When TiNb₂Si₂ (P4/mbm) is calculated with DFT (PBEsol) (remark: without LO-TO splitting), the highest-frequency Γ mode without LO–TO splitting is 487 cm⁻¹.
When GaSc2Al3N6 (P3m1) is calculated with r2SCAN meta-GGA (remark: without LO-TO splitting), the highest-frequency Γ mode without LO–TO splitting is 784 cm⁻¹.
We ran r2SCAN meta-GGA on InAl2BAs4 (P3m1) (remark: without LO-TO splitting) and found that its highest-frequency Γ mode without LO–TO splitting is 607 cm⁻¹.
We ran SevenNet-l3i5 (machine-learned potential) on BaAgPSe3 (P21/m) (remark: without LO-TO splitting) and found that its highest-frequency Γ mode without LO–TO splitting is 347 cm⁻¹.
When strontium zinc oxide (Pnma) is calculated with r2SCAN meta-GGA (remark: without LO-TO splitting), the highest-frequency Γ mode without LO–TO splitting is 652 cm⁻¹.
When Hf₂TiMnAl₃ (P6mm) (under uniaxial strain of -1% in the [112̄0] direction) is calculated with DFT (PBEsol) (remark: without LO-TO splitting), the highest-frequency Γ mode without LO–TO splitting is 513 cm⁻¹.
When AgCu₂AsTe₄ (I4̄2m) (biaxially strained by +1.6% in the (001) plane, cell otherwise fixed) is calculated with r2SCAN meta-GGA (remark: without LO-TO splitting), the highest-frequency Γ mode without LO–TO splitting is 187 cm⁻¹.
When laitakarite (Bi₄Se₃) (under uniaxial strain of -4.5% in the [11̄00] direction) is calculated with GFN1-xTB (tight binding) (remark: without LO-TO splitting), the highest-frequency Γ mode without LO–TO splitting is 195 cm⁻¹.
When Ta₃WCo₂ (Fmm2) is calculated with MACE-MPA-0 (machine-learned potential) (remark: without LO-TO splitting), the highest-frequency Γ mode without LO–TO splitting is 227 cm⁻¹.
We ran r2SCAN meta-GGA on Zr₃RuZn₂ (P4/mmm) (remark: without LO-TO splitting) and found that its highest-frequency Γ mode without LO–TO splitting is 228 cm⁻¹.
When Zn₂Hg₂Se₃Te (P3m1) is calculated with r2SCAN meta-GGA (remark: without LO-TO splitting), the highest-frequency Γ mode without LO–TO splitting is 221 cm⁻¹.
When C2BrNO (P-1) is calculated with rVV10 (remark: without LO-TO splitting), the highest-frequency Γ mode without LO–TO splitting is 2211 cm⁻¹.
We ran rVV10 on Te4Sb3AsSe2 (Cm) (remark: without LO-TO splitting) and found that its highest-frequency Γ mode without LO–TO splitting is 177 cm⁻¹.
We ran DFT (PBEsol) on AcZn2PN4 (I-42m) (+2.25% biaxial strain in the (100) plane, other dimensions held) (remark: without LO-TO splitting) and found that its highest-frequency Γ mode without LO–TO splitting is 808 cm⁻¹.
We ran rVV10 on Sn₄GeS₄Se₆ (P3m1) (remark: without LO-TO splitting) and found that its highest-frequency Γ mode without LO–TO splitting is 303 cm⁻¹.
We ran r2SCAN meta-GGA on ordered AgTe₀.₂₅S₁.₇₅ (P1) (biaxially strained by +3.6% in the (001) plane, cell otherwise fixed) (remark: without LO-TO splitting) and found that its highest-frequency Γ mode without LO–TO splitting is 433 cm⁻¹.
We ran HISS on Pd₃S₂ (R32) (remark: without LO-TO splitting) and found that its highest-frequency Γ mode without LO–TO splitting is 284 cm⁻¹.
We ran r2SCAN meta-GGA on Ca₄Pd (Pm3̄m) (remark: without LO-TO splitting) and found that its highest-frequency Γ mode without LO–TO splitting is 205 cm⁻¹.
When FePt₄ (I4/m) is calculated with DFT (PBEsol) (remark: without LO-TO splitting), the highest-frequency Γ mode without LO–TO splitting is 187 cm⁻¹.
When indium antimonate (Cmcm) (same cell size and shape as InAsO₄) is calculated with MACE-MPA-0 (machine-learned potential) (remark: without LO-TO splitting), the highest-frequency Γ mode without LO–TO splitting is 762 cm⁻¹.
When CsKAgSb (P2₁/m) ((001) plane strained biaxially by -2.4%) is calculated with DFT (PBEsol) (remark: without LO-TO splitting), the highest-frequency Γ mode without LO–TO splitting is 198 cm⁻¹.
We ran DFT (PBEsol) on GaAl₂As₃ (I4̄m2) ((110) plane strained biaxially by -2.4%) (remark: without LO-TO splitting) and found that its highest-frequency Γ mode without LO–TO splitting is 388 cm⁻¹.
We ran SevenNet-0 (machine-learned potential) on AgCuCdSiSe₄ (I4̄) (+3.6% strain along [110], no Poisson relaxation) (remark: without LO-TO splitting) and found that its highest-frequency Γ mode without LO–TO splitting is 352 cm⁻¹.
When W₂CuPd₃ (Pmm2) (same cell size and shape as W₂PtPd₃) is calculated with r2SCAN meta-GGA (remark: without LO-TO splitting), the highest-frequency Γ mode without LO–TO splitting is 205 cm⁻¹.
When SrCu2O3 (Pmmn) (-1% uniaxial strain along [001]) is calculated with DFT (PBEsol) (remark: without LO-TO splitting), the highest-frequency Γ mode without LO–TO splitting is 616 cm⁻¹.
When LaOsSi₃ (I4mm) is calculated with HSE06 hybrid DFT (remark: without LO-TO splitting), the highest-frequency Γ mode without LO–TO splitting is 405 cm⁻¹.
We ran r2SCAN meta-GGA on LiKAl₂S₄ (I4̄) (remark: without LO-TO splitting) and found that its highest-frequency Γ mode without LO–TO splitting is 451 cm⁻¹.
When Ti₃Ge (Pm3̄n) is calculated with HSE06 hybrid DFT (remark: without LO-TO splitting), the highest-frequency Γ mode without LO–TO splitting is 377 cm⁻¹.
When SrCaZnN₂ (I4mm) is calculated with DFT (PBEsol) (remark: without LO-TO splitting), the highest-frequency Γ mode without LO–TO splitting is 686 cm⁻¹.
We ran r2SCAN meta-GGA on MgNi₃Ag₂ (P3̄m1) (remark: without LO-TO splitting) and found that its highest-frequency Γ mode without LO–TO splitting is 289 cm⁻¹.
When ZrNbVN₃ (Cm) is calculated with PET-OMAD-S (machine-learned potential) (remark: without LO-TO splitting), the highest-frequency Γ mode without LO–TO splitting is 643 cm⁻¹.
We ran PET-MAD-S 1.6 (machine-learned potential) on Zr₂ZnAl₃ (R3̄m) (remark: without LO-TO splitting) and found that its highest-frequency Γ mode without LO–TO splitting is 457 cm⁻¹.